## Er2CuGe4O12 in P-1, (110) surface
DFT (r2SCAN) results
specific surface energy: 0.85 J m⁻²

## (123) In16MgGe7Te32 surface in I-4
DFT (r2SCAN) results
remark: perhaps lowered by a distortion
specific surface energy: 0.24 J m⁻²

## (100) perovskite GaYO3 surface
r2SCAN+rVV10 results
specific surface energy: 1.67 J m⁻²

## (10-12) TiPrSbO6 surface in P312
DFT (r2SCAN) results
specific surface energy: 1.28 J m⁻²

## (1-10) Ta4Mn2Zn3O16 surface in P1
DFT (r2SCAN) results
remark: may be polar
specific surface energy: 1.07 J m⁻²

## (010) TbB surface in Cmcm
r2SCAN+D4 results
specific surface energy: 0.85 J m⁻²

## (11-20) Sc3Si5 surface in P-62m
r2SCAN+rVV10 results
specific surface energy: 1.41 J m⁻²

## (105) Sn2CuCoZr2 surface in I-42d, no spin
DFT (r2SCAN) results
specific surface energy: 2.01 J m⁻²

## Ba3SeO6 in C2/m, (31-1) surface
r2SCAN+rVV10 results
specific surface energy: 0.82 J m⁻²

## YFe2B2 in I4/mmm, (105) surface
DFT (r2SCAN) results
specific surface energy: 2.16 J m⁻²

## (11-1) SnZrO4 surface in P2/c
DFT (r2SCAN) results
specific surface energy: 1.31 J m⁻²

## (20-21) D019 Mn3Ge surface
DFT (r2SCAN) results
specific surface energy: 1.32 J m⁻²

## (10-17) Bi3Te4 surface in R-3m
DFT (LDA) results
specific surface energy: 0.37 J m⁻²

## (10-11) silver chromium diselenide surface in R3m
DFT (r2SCAN) results
remark: may be polar
specific surface energy: 0.54 J m⁻²

## (131) NiLa4O8 surface in Cmmm, no spin
r2SCAN+U+rVV10 results
remark: may be polar
specific surface energy: 1.37 J m⁻²

## (001) Au2HgGeSeS3 surface in Cm
DFT (r2SCAN) results
remark: may be polar
specific surface energy: 0.70 J m⁻²